First-principles data

formula  space group  system  functional  remark  formation energy E_f [eV]
Pt3PdSi4  Pm  neutral antisite palladium on the silicon sublattice (site 3 of 4), pure-element reservoirs, 32-atom supercell  MACE-MPA-0 (machine-learned potential)  -  0.58
CrFeCoSi  F-43m  neutral chromium vacancy, pure-element reservoirs, 32-atom supercell  PW91  doubtful: it includes the strain energy of another functional's geometry  0.13
Mg2SSe  R3m  neutral sulfur vacancy (site 2 of 2), pure-element reservoirs, 32-atom supercell  DFT-LDA  doubtful: it includes the strain energy of another functional's geometry  4.40
Fe3CoNi8  Cmmm  neutral nickel vacancy (site 2 of 3), pure-element reservoirs, 24-atom supercell  DFT-LDA  doubtful: it includes the strain energy of another functional's geometry  2.27
Mg2Zn3O5  R3m  neutral zinc vacancy (site 1 of 3), pure-element reservoirs, 30-atom supercell  GGA-PBE  -  5.42
CuP2 (copper diphosphide)  P21/c  neutral phosphorus vacancy (4-fold site), 24-atom simulation cell, P-rich chemical potentials  PET-OMAD-S+D3(BJ) (machine-learned potential)  -  2.20
Bi2O2S  Fmmm  neutral S vacancy, 25-atom cell, from the pure elements  optB88-vdW  doubtful: it includes the strain energy of another functional's geometry  3.16
BaSrTi2O6 (BST50)  I4mm  neutral barium vacancy, pure-element reservoirs, 40-atom supercell  GGA-PBE  -  8.37